{"compound": "monoclinic AgGa4InSSe4Te3", "space_group": "#8", "method": "B3LYP", "remark": "doubtful: it includes the strain energy of another functional's geometry", "energy of mixing from AgInGa4S4Se4 and AgInGa4Te4Se4 in the P-42m structure [meV/atom]": 3.032}